DFT results

When a fluorine–gallium defect pair (FO–GaAl) in theta-Al2O3 (ground-state structure at each charge state q) is calculated with r²SCAN (remark: the pair may not be bound; not checked against measurements), the lowest principal value of the elastic dipole (positive if it expands the crystal) (charge +1, Fermi level at the valence band top) is 3.5 eV, the middle principal value of the elastic dipole (positive if it expands the crystal) (charge +1, Fermi level at the valence band top) is 5.0 eV and the highest principal value of the elastic dipole (positive if it expands the crystal) (charge +1, Fermi level at the valence band top) is 5.4 eV.